DFT results

a stack of HfO2/SiO2 on Si(110) (interface 4, the lower (110) face of Si against SiO2) was studied in TASK (remark: one small model of the interface; the same calculation in HSE06 missed its lab check), where its VBO (VBM of Si minus VBM of amorphous SiO2) equals 3.37 eV and its height of the amorphous SiO2 conduction band edge above that of Si equals 4.12 eV.
Within r2SCAN+rVV10, ZrO2:N in the monoclinic P21/c phase, N on 3.12% of the anion sublattice, compensating V_O on 1.56% of sites (epitaxially constrained to the polar phase's -2% biaxially strained (001) plane, in its own most stable orientation, Zr32O61N2 cell) is found to have a V/N_cation of 34.14 Å^3 and an in-plane film stress, averaged over the two in-plane directions (tensile > 0) of -9.8 GPa.